compound & symmetry & system & method & remark & result \\
\hline
InLa2Ge & Amm2, No. 38 & neutral In-on-La antisite defect (next to 3 Ge and 4 In), supercell size: 28 atoms, reference: pure elements & vdW-DF-C09 & doubtful: it includes the strain energy of another functional's geometry & formation energy 1.2 eV \\
wurtzite GaAs & - & S substituting for As, 1 of 24 replaced & r²SCAN & doubtful & substitution energy 0.4 eV \\
BaLiBO3 & P21/c, No. 14 & Zn substituting for B, 1 of 8 replaced & SCAN+rVV10 & - & net spin moment of the cell 1 μB; largest spin moment on one atom 0.341 μB \\
Al3Ag2Sr & P6/mmm, No. 191 & neutral Al-site vacancy, simulation box of 36 atoms & HSE06 & - & density of states within about 0.4 eV of the Fermi level 0.278 states/eV per atom \\